{"compound": "reaction Rh(C2H4)2(Cp)* → Rh(C2H4)2* + (Cp)* on Rh(211) precovered with 7.9 O per nm²", "system": "1.78 nm² surface supercell", "method": "harmonic transition-state theory on optB88-vdW//rev-vdW-DF2", "remark": "the same calculation in rev-vdW-DF2 missed its lab check on clean surfaces' barriers; the layer rearranges into a higher form than its reference, and a lower one may exist; an adsorbate's ring lies on the surface, and has nearly left its metal; an adsorbed state may be short-lived; only an estimate, as no saddle converged; may be too fast, as any rise to the separated fragments isn't counted", "log10 of the forward rate constant in s⁻¹ (200 °C)": 13.0, "log10 of the forward rate constant in s⁻¹ (300 °C)": 13.1, "log10 of the forward rate constant in s⁻¹ (400 °C)": 13.1}